DFT results

At the rev-vdW-DF2 level, the conversion of adsorbed CH$_{3}$CH$_{2}$OH to adsorbed CH$_{3}$CHOH plus adsorbed hydrogen on Ru(0001) covered beforehand by 1.3 DMPD per nm² (1.59 nm² cell, dmpd: 2,4-dimethylpentadienyl) (remark: this method missed its lab check on clean surfaces' barriers) shows an activation barrier from the adsorbed reactant of 0.68 eV and a reverse activation barrier from the separately adsorbed products of 0.85 eV.
According to r²SCAN ΔSCF on r²SCAN+rVV10 geometries, an Al atom (in CH3Al; bonded to C, and to 3 O of the surface) of the adsorbed product of the step O-H* + O-AlMe2* → (O)2AlMe* + CH4 (earlier: AlMe3 monomer binds at O-H and loses Me as CH4) on hydroxylated (0001) slab of hexagonal La$_{2}$O$_{3}$ (OH coverage: 10.0 nm⁻²) (coverage 0.83 per nm²) (remark: its lab check passed, but had no case like this; one of several forms of this termination; the surface is metastable, as it has a lower form; its calibration, in a metal, may not carry over; the product may have lower forms; a little less sure, as it converged slowly) has a core-level Al 2p3/2 binding energy (from the vacuum level of the adsorbate-free surface, calibrated to one measured line) of 76.25 eV.
According to r²SCAN+rVV10, a surface Rh atom (bonded to H and 9 Rh, and to C of the adsorbate; 0.2 Å above the adsorbate-free surface's top heavy atom) beside the adsorbed product of the step OMe* → H2C=O* + H* (earlier: OMe is adsorbed alone) on bare Rh(111) slab (coverage 1.01 per nm²) (remark: the product may have lower forms) has a bond length Rh-H of 1.80 Å, a shortest bond length Rh-Rh of 2.71 Å, a longest bond length Rh-Rh of 2.78 Å and a bond length Rh-C (to the adsorbate) of 2.06 Å.
At the r²SCAN+rVV10 level, the reaction GeH3* → GeH2* + H* (decomposition of an adsorbed fragment; the group's H moves to a surface Ge atom that is two bonds from its site, and its Ge atom bonds to a surface Ge atom that is two bonds from its site) at the two atoms of one dimer (Ge-GeH3 and Ge-H) on otherwise clean Ge(001)-2×1 under +1.5% in-plane strain (2.64 nm² cell) (remark: not checked against measurements; a state with two lone dangling bonds may have a lower, spin-polarized form) shows a reaction energy of -0.08 eV.